| Compound | Symmetry | Case | Theory | Remark | Result |
|---|---|---|---|---|---|
| Hf3Sb | Pm-3n | - | AM05 | - | density of electronic states g(E) within roughly 0.2 eV on either side of the Fermi level 1.147 states/eV per atom |
| Tl3ClBr2 | Immm | - | SevenNet-l3i5 (machine-learned potential) | - | E_f -0.99 eV per atom |
| IrBa | R-3m | - | DFT (r2SCAN) | doubtful: the run may have ended in a false, metastable or unconverged electronic or spin state | magnetic moment per atom 0.42 μB/atom |
| ScCa2Se3 | Immm | - | MS-PBEl | - | E_f -1.86 eV per atom |
| HgZn4Te5 | R3m | +3% uniaxial strain along [1-100] | hybrid DFT (HSE06) | without LO-TO splitting | highest optical phonon frequency at Γ 193 cm⁻¹ |
| Cu6MoNb | P4/mmm | - | PBEsol+DMFT | - | long-time d-shell moment in the paramagnet (maximum over sites) 0.236 μB; largest instantaneous d-shell moment m_inst 1.866 μB; m*/m_band 1.151 |
| AlIn3NP3 | Cm | +1.8% shear strain between [001] and [010] | GFN1-xTB (tight binding) | without LO-TO splitting | highest optical phonon frequency at Γ 394 cm⁻¹ |
| Ca2PtZn | Amm2 | - | DFT (r2SCAN) | - | calculated density 5.803 g cm⁻³; ⟨dNN⟩ 2.784 Å; unit-cell parameter a 4.325 Å; unit-cell parameter b 4.210 Å; c lattice constant 10.71 Å; mean bond length between the Ca site and its 7 nearest neighbours 3.114 Å |